Relaxed structures from a DFT study of Si on P's site at the Ga core of the 90° Shockley partial in GaP (F-43m)

They can include metastable forms and reference structures, such as a clean host or a free molecule. Learned potentials proposed many of the starting structures, and made any amorphous part.

The defect in the dipole's cell (Ga288P287Si, charge -1), relaxed in r2SCAN:
576
Lattice="18.8726 -18.9398 0.0166 21.1277 18.9398 -0.0294 0 0 15.4207" pbc="T T T"
Ga 21.844 -15.375 0.013
P 15.073 -13.011 0.011
P 21.747 -13.011 0.009
Ga 17.306 -12.218 0.011
P 10.565 -9.865 0.027
P 17.278 -9.853 0.008
Ga 19.508 -9.067 0.006
P 19.547 -6.703 0.006
P 26.159 -6.719 0.001
Ga 28.375 -5.966 0.02
Ga 8.274 -5.869 0.009
Ga 15.102 -5.897 0.002
Ga 21.774 -5.913 0.003
P 28.438 -3.596 0.015
P 34.829 -3.648 -0.008
P 8.166 -3.513 0.027
P 15.241 -3.538 0.001
P 21.901 -3.547 0
Ga 3.648 -2.757 0.009
Ga 17.503 -2.755 0.003
P 17.841 -0.405 0.001
Ga 1.046 0.398 0.017
Ga 7.584 0.393 0.045
P 34.079 2.715 0.004
P 20.339 2.762 -0.004
Ga 16.002 3.604 -0.002
Ga 22.578 3.566 -0.007
Ga 36.306 3.567 -0.012
P 16.074 5.948 0.006
P 22.685 5.926 -0.002
P 29.434 5.867 0.034
Ga 18.278 6.721 -0.002
Ga 24.925 6.711 0.002
Ga 31.682 6.689 0.004
P 11.668 9.047 -0.011
P 18.296 9.074 0.003
P 24.959 9.075 -0.002
Ga 13.876 9.808 0.026
Ga 20.505 9.869 -0.006
Ga 27.196 9.875 0.007
P 20.463 12.229 -0.009
P 27.168 12.241 -0.009
Ga 16.047 12.943 -0.006
Ga 22.68 13.023 -0.014
P 22.556 15.382 -0.018
Ga 18.121 16.149 -0.022
P 3.286 -0.399 0.068
Ga 29.416 3.48 0.089
P 13.85 12.156 0.068
Ga 30.657 -2.895 0.224
Ga 13.388 0.581 0.227
P 31.259 -0.601 0.748
Ga 11.158 0.573 1.283
P 33.325 -0.6 1.642
P 11.775 -3.426 1.785
P 10.553 2.824 1.821
P 16.321 -16.169 1.935
Ga 18.541 -15.369 1.939
P 18.428 -13.01 1.936
P 25.039 -12.981 1.913
Ga 13.916 -12.248 1.941
Ga 20.646 -12.222 1.934
P 13.913 -9.864 1.934
P 20.614 -9.861 1.931
P 27.218 -9.863 1.915
Ga 16.157 -9.065 1.938
Ga 22.828 -9.069 1.93
Ga 29.438 -9.145 1.928
P 29.43 -6.809 1.935
P 16.2 -6.694 1.941
P 22.859 -6.71 1.928
P 9.454 -6.629 1.938
Ga 18.446 -5.911 1.936
Ga 25.075 -5.938 1.926
Ga 11.714 -5.811 1.873
P 25.17 -3.575 1.921
P 4.823 -3.524 1.947
P 18.58 -3.546 1.941
Ga 33.747 -2.923 1.932
Ga 27.382 -2.823 1.937
Ga 14.124 -2.7 1.903
Ga 20.824 -2.747 1.926
P 27.709 -0.461 1.867
P 21.151 -0.393 1.907
Ga 23.412 0.409 1.857
Ga 37.749 0.412 1.894
P 4.07 2.763 1.92
P 17.043 2.759 1.926
P 23.701 2.762 1.911
Ga 32.84 3.436 1.933
Ga 25.979 3.529 1.919
Ga 6.241 3.61 1.889
Ga 19.256 3.556 1.927
Ga 12.714 3.663 1.896
P 32.796 5.836 1.922
P 19.362 5.918 1.927
P 26.057 5.902 1.924
P 12.763 5.992 1.924
Ga 8.368 6.735 1.872
Ga 14.977 6.712 1.933
Ga 21.581 6.719 1.926
P 14.984 9.056 1.949
P 21.615 9.082 1.925
P 28.338 9.072 1.938
Ga 17.186 9.842 1.932
Ga 23.842 9.879 1.924
P 17.147 12.197 1.931
P 23.813 12.244 1.918
Ga 19.345 13.001 1.92
Ga 26.046 13.052 1.92
P 19.225 15.361 1.908
Ga 21.419 16.168 1.905
P 21.097 18.53 1.907
Ga 9.446 -9.021 1.952
Ga 31.626 -6.06 2.039
Ga 7.068 -2.69 1.981
P 14.638 -0.384 1.976
Ga 4.446 0.402 1.977
Ga 16.834 0.394 1.951
Ga 28.313 6.683 1.965
P 6.732 -0.33 2.098
P 30.491 2.656 2.068
P 31.584 -3.72 2.172
Ga 29.86 0.368 2.377
P 11.314 -0.349 3.519
Ga 26.604 0.388 3.746
Ga 34.297 0.386 3.717
Ga 26.116 -9.115 3.847
P 12.818 -6.63 3.834
Ga 24.122 -2.765 3.846
Ga 10.76 -2.646 3.767
P 24.398 -0.407 3.82
P 36.589 -0.415 3.76
Ga 1.069 0.402 3.84
P 34.05 2.735 3.838
P 13.744 2.762 3.813
P 20.352 2.763 3.85
P 7.28 2.887 3.837
Ga 15.95 3.541 3.848
Ga 9.479 3.648 3.766
Ga 22.591 3.561 3.842
Ga 36.299 3.554 3.826
P 22.698 5.928 3.848
P 9.466 5.991 3.794
Ga 11.67 6.738 3.849
Ga 24.939 6.721 3.85
P 24.979 9.094 3.849
P 20.456 12.217 3.847
P 27.222 12.297 3.847
Ga 22.672 13.013 3.844
P 22.547 15.372 3.833
Ga 18.116 16.168 3.825
P 19.647 -16.174 3.864
Ga 21.856 -15.379 3.868
P 15.069 -13.023 3.863
P 21.744 -13.02 3.861
Ga 17.304 -12.227 3.862
Ga 23.949 -12.229 3.854
P 10.563 -9.865 3.874
P 17.281 -9.863 3.861
P 23.908 -9.875 3.856
Ga 19.51 -9.074 3.859
Ga 12.796 -9.02 3.854
P 26.117 -6.773 3.854
P 19.552 -6.711 3.857
Ga 28.337 -6.092 3.862
Ga 15.083 -5.87 3.866
Ga 21.775 -5.915 3.855
Ga 8.345 -5.767 3.872
P 28.33 -3.77 3.851
P 21.9 -3.554 3.851
P 34.833 -3.622 3.877
P 15.185 -3.501 3.874
P 8.361 -3.356 3.874
Ga 3.634 -2.766 3.864
Ga 17.474 -2.738 3.864
P 3.294 -0.405 3.862
P 17.833 -0.39 3.913
Ga 13.525 0.381 3.885
Ga 20.086 0.404 3.865
P 27.077 2.718 3.871
P 16.046 5.904 3.859
P 29.428 5.863 3.919
Ga 18.256 6.693 3.853
Ga 31.682 6.682 3.856
P 11.664 9.076 3.856
P 18.285 9.052 3.855
Ga 13.883 9.799 3.885
Ga 20.495 9.856 3.852
Ga 27.222 9.911 3.858
P 13.866 12.136 3.925
Ga 16.046 12.959 3.865
Ga 29.402 3.475 3.985
Ga 30.445 -2.923 4.102
Ga 7.723 0.576 4.098
P 29.879 -0.615 4.645
Ga 9.943 0.568 5.169
P 27.805 -0.605 5.513
P 33.418 -0.466 5.692
Ga 37.725 0.401 5.699
P 10.52 2.819 5.679
Ga 12.722 3.569 5.748
Ga 8.372 6.728 5.737
P 21.109 18.541 5.731
P 16.299 -16.177 5.785
Ga 18.528 -15.38 5.79
P 18.419 -13.018 5.792
P 25.038 -12.98 5.794
Ga 13.949 -12.21 5.79
Ga 20.64 -12.23 5.789
P 20.606 -9.868 5.788
P 27.22 -9.864 5.775
P 13.929 -9.839 5.779
Ga 16.17 -9.057 5.786
Ga 22.82 -9.078 5.782
Ga 29.434 -9.124 5.802
Ga 9.446 -9.024 5.801
P 29.429 -6.785 5.81
P 16.212 -6.693 5.78
P 22.847 -6.721 5.784
P 9.453 -6.633 5.799
Ga 25.063 -5.963 5.783
Ga 18.454 -5.911 5.783
Ga 11.71 -5.813 5.782
P 18.589 -3.551 5.778
P 25.136 -3.609 5.782
P 4.798 -3.55 5.785
P 11.762 -3.423 5.78
Ga 27.344 -2.914 5.762
Ga 20.832 -2.751 5.779
Ga 33.728 -2.832 5.79
Ga 7.028 -2.703 5.778
Ga 14.083 -2.679 5.824
P 21.162 -0.398 5.785
Ga 4.29 0.394 5.822
Ga 16.682 0.402 5.833
Ga 23.389 0.42 5.766
P 4.064 2.766 5.783
P 17.025 2.756 5.782
P 23.684 2.771 5.778
Ga 19.25 3.546 5.775
Ga 32.922 3.543 5.804
Ga 6.244 3.61 5.786
Ga 25.948 3.557 5.774
P 12.752 5.928 5.762
P 19.358 5.911 5.78
P 26.047 5.921 5.785
P 32.846 5.908 5.78
Ga 14.961 6.689 5.788
Ga 21.58 6.709 5.776
Ga 28.3 6.708 5.821
P 14.978 9.039 5.808
P 21.612 9.072 5.777
P 28.333 9.087 5.794
Ga 17.184 9.827 5.783
Ga 23.84 9.866 5.777
P 17.152 12.18 5.782
P 23.804 12.229 5.77
Ga 19.344 13.006 5.772
Ga 26.035 13.033 5.772
P 19.224 15.37 5.756
Ga 21.421 16.176 5.757
Ga 31.634 -6.048 5.865
P 31.602 -3.705 5.95
P 6.478 -0.385 5.855
P 14.389 -0.326 5.941
P 30.686 2.704 5.927
Ga 31.283 0.409 6.231
P 9.79 -0.375 7.38
Ga 10.398 -2.674 7.628
P 24.55 -0.406 7.632
Ga 26.853 0.391 7.584
Ga 34.533 0.373 7.572
Ga 9.494 3.623 7.623
P 19.637 -16.175 7.719
Ga 21.844 -15.375 7.72
P 15.073 -13.011 7.721
P 21.747 -13.011 7.716
Ga 17.306 -12.218 7.721
Ga 23.945 -12.191 7.711
P 10.565 -9.864 7.727
P 17.278 -9.853 7.719
P 23.921 -9.839 7.711
Ga 19.508 -9.067 7.716
Ga 26.138 -9.076 7.702
Ga 12.804 -9.043 7.709
P 12.845 -6.668 7.69
P 19.547 -6.703 7.716
P 26.159 -6.719 7.712
Ga 28.375 -5.966 7.731
Ga 8.274 -5.868 7.734
Ga 15.102 -5.896 7.71
Ga 21.774 -5.913 7.713
P 28.439 -3.596 7.727
P 34.829 -3.648 7.703
P 8.167 -3.511 7.706
P 15.24 -3.537 7.703
P 21.901 -3.547 7.711
Ga 3.645 -2.758 7.727
Ga 17.502 -2.754 7.708
Ga 24.129 -2.753 7.704
P 17.841 -0.405 7.709
P 36.735 -0.421 7.659
Ga 1.046 0.398 7.723
Ga 20.068 0.406 7.693
P 27.113 2.737 7.676
P 34.079 2.715 7.714
P 7.332 2.779 7.691
P 20.34 2.762 7.706
P 13.814 2.884 7.701
Ga 16.004 3.605 7.71
Ga 22.578 3.566 7.703
Ga 36.306 3.567 7.698
P 16.074 5.949 7.716
P 22.686 5.926 7.708
P 29.433 5.868 7.744
P 9.462 5.967 7.659
Ga 11.673 6.706 7.688
Ga 18.278 6.721 7.709
Ga 24.925 6.711 7.714
Ga 31.681 6.69 7.708
P 11.668 9.047 7.7
P 18.296 9.074 7.713
P 24.959 9.075 7.71
Ga 13.876 9.808 7.736
Ga 20.505 9.869 7.705
Ga 27.196 9.875 7.724
P 20.463 12.229 7.701
P 27.168 12.241 7.708
Ga 16.047 12.943 7.704
Ga 22.68 13.022 7.7
P 22.553 15.382 7.683
Ga 18.121 16.149 7.69
P 3.286 -0.399 7.775
Ga 7.584 0.39 7.763
Ga 29.416 3.481 7.799
P 13.85 12.156 7.779
Ga 30.658 -2.894 7.935
Ga 13.386 0.582 7.944
P 31.26 -0.601 8.46
Ga 11.164 0.576 9.014
P 33.325 -0.6 9.353
P 11.791 -3.417 9.504
P 10.554 2.828 9.533
P 16.321 -16.169 9.645
Ga 18.541 -15.368 9.649
P 18.427 -13.01 9.646
P 25.04 -12.983 9.623
Ga 20.646 -12.221 9.643
P 13.91 -9.862 9.644
P 20.613 -9.86 9.641
P 27.218 -9.863 9.626
Ga 16.155 -9.064 9.648
Ga 22.827 -9.069 9.641
Ga 29.438 -9.145 9.639
P 29.431 -6.809 9.646
P 22.858 -6.71 9.639
Ga 18.443 -5.911 9.645
Ga 25.074 -5.938 9.637
Ga 11.704 -5.802 9.584
P 25.169 -3.575 9.632
P 4.814 -3.519 9.646
P 18.576 -3.546 9.649
Ga 33.748 -2.923 9.643
Ga 27.381 -2.822 9.647
Ga 14.123 -2.7 9.607
Ga 20.821 -2.747 9.635
P 27.708 -0.461 9.578
P 21.15 -0.393 9.616
Ga 23.411 0.408 9.567
Ga 37.752 0.412 9.604
P 4.063 2.772 9.63
P 17.046 2.76 9.637
P 23.7 2.761 9.621
Ga 32.839 3.439 9.643
Ga 25.978 3.528 9.629
Ga 6.24 3.605 9.601
Ga 19.257 3.557 9.637
Ga 12.716 3.664 9.608
P 32.794 5.84 9.63
P 19.362 5.918 9.637
P 26.056 5.9 9.635
P 12.764 5.994 9.634
Ga 8.367 6.735 9.584
Ga 14.978 6.713 9.643
Ga 21.58 6.719 9.636
P 21.614 9.081 9.635
Ga 17.187 9.844 9.642
Ga 23.841 9.879 9.637
P 17.148 12.198 9.642
P 23.814 12.243 9.63
Ga 19.346 13.003 9.63
Ga 26.048 13.057 9.644
P 19.229 15.362 9.617
Ga 21.425 16.169 9.615
P 21.1 18.531 9.616
Ga 13.915 -12.246 9.65
Ga 9.448 -9.021 9.655
P 16.197 -6.692 9.651
P 9.454 -6.645 9.651
Ga 31.626 -6.06 9.75
Ga 7.063 -2.69 9.701
P 14.645 -0.382 9.686
Ga 4.438 0.415 9.684
Ga 16.837 0.394 9.66
Ga 28.312 6.684 9.675
P 14.985 9.058 9.66
P 28.338 9.07 9.65
P 6.702 -0.324 9.794
P 30.49 2.657 9.778
P 31.585 -3.72 9.883
Ga 29.86 0.368 10.087
P 11.346 -0.348 11.234
Ga 34.299 0.389 11.427
P 12.813 -6.627 11.544
Ga 10.72 -2.635 11.476
P 24.397 -0.407 11.53
P 36.591 -0.414 11.471
Ga 26.602 0.388 11.457
P 34.05 2.737 11.548
P 13.751 2.769 11.524
P 7.279 2.88 11.547
Ga 9.475 3.647 11.478
Ga 36.3 3.555 11.536
P 9.465 5.99 11.505
P 22.552 15.376 11.544
Ga 18.121 16.169 11.536
P 19.645 -16.174 11.575
Ga 21.851 -15.372 11.577
P 15.068 -13.021 11.573
P 21.743 -13.015 11.572
Ga 17.303 -12.225 11.572
Ga 23.95 -12.23 11.565
P 10.56 -9.865 11.584
P 17.278 -9.861 11.571
P 23.908 -9.876 11.566
Ga 19.508 -9.073 11.569
Ga 26.116 -9.115 11.558
Ga 12.792 -9.016 11.565
P 26.118 -6.773 11.565
P 19.549 -6.71 11.568
Ga 28.337 -6.092 11.572
Ga 15.077 -5.867 11.576
Ga 21.773 -5.915 11.565
Ga 8.351 -5.735 11.586
P 28.33 -3.77 11.561
P 21.896 -3.553 11.561
P 34.836 -3.621 11.587
P 15.183 -3.498 11.584
Si 8.372 -3.327 11.586
Ga 3.644 -2.764 11.576
Ga 24.12 -2.765 11.556
Ga 17.47 -2.738 11.574
P 3.295 -0.4 11.574
P 17.834 -0.39 11.623
Ga 1.073 0.403 11.551
Ga 13.536 0.391 11.596
Ga 20.085 0.403 11.575
P 27.076 2.717 11.582
P 20.351 2.761 11.56
Ga 15.954 3.546 11.559
Ga 22.589 3.559 11.553
P 16.048 5.907 11.569
P 22.695 5.924 11.558
P 29.428 5.862 11.63
Ga 11.669 6.738 11.559
Ga 18.258 6.695 11.564
Ga 24.935 6.716 11.56
Ga 31.681 6.685 11.566
P 11.664 9.075 11.566
P 18.286 9.054 11.565
P 24.974 9.086 11.559
Ga 13.884 9.799 11.595
Ga 20.496 9.858 11.563
Ga 27.213 9.91 11.569
P 13.867 12.137 11.636
P 20.457 12.219 11.557
P 27.228 12.282 11.558
Ga 16.047 12.959 11.576
Ga 22.673 13.016 11.554
Ga 29.401 3.476 11.695
Ga 30.445 -2.923 11.812
Ga 7.703 0.557 11.803
P 29.879 -0.614 12.356
Ga 9.937 0.558 12.853
P 27.804 -0.605 13.223
P 33.418 -0.466 13.401
Ga 37.728 0.401 13.411
P 10.517 2.812 13.387
Ga 8.371 6.728 13.447
P 21.112 18.542 13.444
P 16.299 -16.176 13.495
Ga 18.528 -15.379 13.501
P 18.419 -13.017 13.502
P 25.038 -12.982 13.505
Ga 13.948 -12.209 13.501
Ga 20.64 -12.229 13.501
P 20.606 -9.867 13.499
P 27.22 -9.864 13.486
P 13.927 -9.838 13.489
Ga 16.168 -9.055 13.496
Ga 22.82 -9.078 13.492
Ga 29.434 -9.124 13.512
Ga 9.449 -9.027 13.521
P 29.43 -6.785 13.521
P 9.454 -6.652 13.509
P 16.209 -6.691 13.49
P 22.846 -6.721 13.494
Ga 25.062 -5.963 13.493
Ga 18.452 -5.911 13.494
Ga 11.701 -5.806 13.492
P 18.586 -3.55 13.49
P 25.136 -3.609 13.492
P 4.798 -3.542 13.507
P 11.78 -3.417 13.482
Ga 27.344 -2.913 13.471
Ga 20.829 -2.751 13.49
Ga 33.729 -2.832 13.499
Ga 7.032 -2.692 13.475
Ga 14.083 -2.683 13.542
P 21.16 -0.399 13.496
Ga 4.284 0.41 13.536
Ga 16.684 0.402 13.544
Ga 23.388 0.419 13.477
P 4.058 2.777 13.494
P 17.026 2.757 13.492
P 23.684 2.77 13.489
Ga 19.25 3.546 13.485
Ga 32.921 3.546 13.515
Ga 6.244 3.607 13.495
Ga 12.718 3.568 13.456
Ga 25.947 3.555 13.484
P 12.751 5.927 13.473
P 19.358 5.912 13.49
P 26.046 5.919 13.495
P 32.844 5.91 13.492
Ga 14.96 6.689 13.498
Ga 21.579 6.709 13.486
Ga 28.299 6.708 13.531
P 14.978 9.04 13.519
P 21.612 9.072 13.488
P 28.333 9.084 13.503
Ga 17.184 9.827 13.493
Ga 23.839 9.867 13.485
P 17.153 12.18 13.492
P 23.807 12.23 13.48
Ga 19.346 13.007 13.482
Ga 26.039 13.039 13.469
P 19.229 15.371 13.468
Ga 21.427 16.176 13.468
Ga 31.635 -6.048 13.575
P 6.457 -0.372 13.58
P 30.685 2.704 13.637
P 31.603 -3.705 13.66
P 14.397 -0.327 13.651
Ga 31.283 0.41 13.941
P 9.787 -0.377 15.073
Ga 10.396 -2.676 15.312
P 24.55 -0.406 15.342
Ga 26.853 0.391 15.294
Ga 34.533 0.373 15.282
Ga 9.495 3.622 15.329
P 19.637 -16.175 15.431
Ga 23.946 -12.191 15.42
P 23.921 -9.839 15.421
Ga 26.138 -9.076 15.412
Ga 12.804 -9.044 15.422
P 12.845 -6.67 15.398
Ga 24.129 -2.754 15.414
P 36.735 -0.421 15.37
Ga 20.068 0.406 15.406
P 27.113 2.737 15.387
P 7.332 2.78 15.405
P 13.812 2.883 15.41
P 9.463 5.966 15.369
Ga 11.673 6.706 15.398
